Simulation summary

Calculations on wurtzite Al0.67Sc0.33N:Hf with 18.8% cation-site substitution and 6.25% of cation sites vacant for charge compensation (zero pressure, one Al20Sc16Hf9N48 SQS, single-domain state) with HSE06 (remark: not checked against measurements) yield an elastic constant C11 of 261 GPa, an elastic constant C12 of 163 GPa, an elastic constant C13 of 136 GPa, an elastic constant C33 of 123 GPa and an elastic constant C44 of 122 GPa.
With RPBE + defect scattering theory, we obtain for the point defect Si(Sc) in ScAl3 (#221) (remark: not checked against measurements) a residual resistivity increase per at.% of defects, dilute limit of 10.6 μΩ cm per at.%.
Calculations on near-interface oxygen vacancy in a-Al2O3/a-SiO2 (d = 1.2 Å into a-Al2O3 from interface 1, 3 Al nearest neighbors, E_F − E_V(a-Al2O3) = 0, O2-molecule chemical potential) with HSE06 (remark: one site in one model; not checked against measurements) yield an E_f (q = +1) of 3.13 eV and an E_f (q = 0) of 6.53 eV.
Calculations on SiMe4 adsorbed on hydroxylated rutile SnO2(110), with 4.7 terminal OH and 4.7 bridging OH per nm² (molecularly adsorbed at 0.78 per nm²) with rev-vdW-DF2//r2SCAN+rVV10 (remark: not checked against measurements; depends on the slab's thickness) yield an E_slab+ads − E_slab − E_ads,free of -0.36 eV.